slab model of the cubic ZrO₂ (110) surface (Fm-3m, free-standing, 8 cation layers), 3 H₂O adsorbed on each surface per 36 Å² cell
functional: r²SCAN+rVV10
remark: not checked against measurements; the film left that phase as it relaxed, and what it became depends on the search; some molecules are loosely bound and turn easily; sensitive to the arrangement of H
average cation Bader charge in cation layer 7 (counted from the surface with the higher vacuum level): 2.68 e
average cation Bader charge in cation layer 8 (counted from the surface with the higher vacuum level): 2.70 e